First-principles data

Calculations on a complex of substitutional P on the Si site and H in an interstitial position in α-quartz SiO2 (total magnetization (μB): 1 for q = +1, 0 for q = 0, metastable minimum for q = +1) with HISS (remark: one charge is never the lowest (negative U); one vibration describes it poorly; such values missed their lab check) yield a Huang–Rhys S of the final charge state +1 after a vertical transition at the geometry of charge state 0 of 74, a 1D effective phonon energy ħΩ, charge +1, +1/0 CCD of 39 meV, a Huang–Rhys S of the final charge state 0 after a vertical transition at the geometry of charge state +1 of 45, a 1D effective phonon energy ħΩ, charge 0, +1/0 CCD of 87 meV and a PL band width W(0 K) for electron capture by the +1 state of 0.57 eV.